Task: estimate the transition-state theory on RPBE with r²SCAN+rVV10's prefactor result for a single Mn adatom on Cu(100) under 1.5% of biaxial tension (remark: not checked against measurements; the prefactor is assumed, and may be tenfold off).
Answer: rate constant k_ex(25 °C) per path for exchange with a surface atom 440 s⁻¹, rate constant k_ex(100 °C) per path for exchange with a surface atom 43000 s⁻¹, rate constant k_ex(250 °C) per path for exchange with a surface atom 7.9e+06 s⁻¹ and rate constant k_ex(400 °C) per path for exchange with a surface atom 1.4e+08 s⁻¹

Q: What does transition-state theory on RPBE with r²SCAN+rVV10's prefactor give for a single Ga adatom on Ir(100) (remark: the same calculation in r2SCAN+rVV10 missed its lab check on barriers; the prefactor is assumed, and may be tenfold off)?
A: The rate constant k_ex(25 °C) per path for exchange with a surface atom is 3.7e-10 s⁻¹, the rate constant k_ex(100 °C) per path for exchange with a surface atom is 1.1e-05 s⁻¹, the rate constant k_ex(250 °C) per path for exchange with a surface atom is 1.4 s⁻¹ and the rate constant k_ex(400 °C) per path for exchange with a surface atom is 920 s⁻¹.

Task: estimate the transition-state theory on RPBE result for an isolated Nb adatom on Ni(100) (remark: the same calculation in r2SCAN+rVV10 missed its lab check on barriers; the prefactor is assumed, and may be tenfold off).
Answer: rate constant k_ex(25 °C) per path for exchange with a surface atom 0.012 s⁻¹, rate constant k_ex(100 °C) per path for exchange with a surface atom 9.5 s⁻¹, rate constant k_ex(250 °C) per path for exchange with a surface atom 19000 s⁻¹ and rate constant k_ex(400 °C) per path for exchange with a surface atom 1.3e+06 s⁻¹

Q: What does transition-state theory on r²SCAN+rVV10 with PBEsol's prefactor give for a single Cu adatom on one layer of pseudomorphic Ru on W(110) (remark: not checked against measurements; the search for paths was incomplete; a lower route may have been missed; the slab's magnetism may be an artefact; the clean slab's structure differs between functionals; the added element's arrangement is assumed; the prefactor is assumed, and may be tenfold off)?
A: The rate constant k_ex(25 °C) per path for exchange with a surface atom is 8.9e-05 s⁻¹, the rate constant k_ex(100 °C) per path for exchange with a surface atom is 0.20 s⁻¹, the rate constant k_ex(250 °C) per path for exchange with a surface atom is 1300 s⁻¹ and the rate constant k_ex(400 °C) per path for exchange with a surface atom is 170000 s⁻¹.

Q: What does transition-state theory on r²SCAN+rVV10 give for a single Ru adatom on Au(111) under 3% of biaxial tension (remark: not checked against measurements; the adatom is metastable, as it's lower once it enters or rearranges the surface; probably depends on the cell's size; the prefactor is assumed, and may be tenfold off)?
A: The rate constant k_ex(25 °C) per path for exchange with a surface atom is 810000 s⁻¹, the rate constant k_ex(100 °C) per path for exchange with a surface atom is 1.7e+07 s⁻¹, the rate constant k_ex(250 °C) per path for exchange with a surface atom is 5.2e+08 s⁻¹ and the rate constant k_ex(400 °C) per path for exchange with a surface atom is 3.5e+09 s⁻¹.

Q: What does transition-state theory on r²SCAN+rVV10 with PBEsol's prefactor give for an adsorbed Mo monomer on a pseudomorphic Co double layer on Rh(111) (remark: not checked against measurements; it's partly embedded in the top layer; functionals disagree on its spin; the added element's arrangement is assumed; the prefactor is assumed, and may be tenfold off)?
A: The rate constant k_ex(25 °C) per path for exchange with a surface atom is 380000 s⁻¹, the rate constant k_ex(100 °C) per path for exchange with a surface atom is 9.9e+06 s⁻¹, the rate constant k_ex(250 °C) per path for exchange with a surface atom is 4e+08 s⁻¹ and the rate constant k_ex(400 °C) per path for exchange with a surface atom is 3.1e+09 s⁻¹.

Q: What does transition-state theory on PBEsol with r²SCAN+rVV10's prefactor give for an isolated Zn adatom on Al(100) (remark: the same calculation in r2SCAN+rVV10 missed its lab check on barriers; the prefactor is assumed, and may be tenfold off)?
A: The rate constant k_ex(25 °C) per path for exchange with a surface atom is 2.9e+06 s⁻¹, the rate constant k_ex(100 °C) per path for exchange with a surface atom is 5.5e+07 s⁻¹, the rate constant k_ex(250 °C) per path for exchange with a surface atom is 1.6e+09 s⁻¹ and the rate constant k_ex(400 °C) per path for exchange with a surface atom is 1e+10 s⁻¹.

Task: estimate the transition-state theory on PBEsol with r²SCAN+rVV10's prefactor result for a single Co adatom on the Ta_0.75Ir_0.25 top layer of Ta(110) (remark: not checked against measurements; the added element's arrangement is assumed; the prefactor is assumed, and may be tenfold off).
Answer: rate constant k_ex(25 °C) per path for exchange with a surface atom 82 s⁻¹, rate constant k_ex(100 °C) per path for exchange with a surface atom 12000 s⁻¹, rate constant k_ex(250 °C) per path for exchange with a surface atom 3.5e+06 s⁻¹ and rate constant k_ex(400 °C) per path for exchange with a surface atom 8.2e+07 s⁻¹

Task: estimate the transition-state theory on PBEsol result for a single Os adatom on Ru(10-10) (remark: the same calculation in r2SCAN+rVV10 missed its lab check on barriers; functionals disagree on its spin; the prefactor is assumed, and may be tenfold off).
Answer: rate constant k_ex(25 °C) per path for exchange with a surface atom 1.7e-17 s⁻¹, rate constant k_ex(100 °C) per path for exchange with a surface atom 1.3e-11 s⁻¹, rate constant k_ex(250 °C) per path for exchange with a surface atom 6.3e-05 s⁻¹ and rate constant k_ex(400 °C) per path for exchange with a surface atom 0.32 s⁻¹

Q: What does transition-state theory on PBEsol with r²SCAN+rVV10's prefactor give for an isolated Fe adatom on Mo(211) (remark: the same calculation in r2SCAN+rVV10 missed its lab check on barriers; the prefactor is assumed, and may be tenfold off)?
A: The rate constant k_ex(25 °C) per path for exchange with a surface atom is 2.6e-11 s⁻¹, the rate constant k_ex(100 °C) per path for exchange with a surface atom is 1.1e-06 s⁻¹, the rate constant k_ex(250 °C) per path for exchange with a surface atom is 0.21 s⁻¹ and the rate constant k_ex(400 °C) per path for exchange with a surface atom is 180 s⁻¹.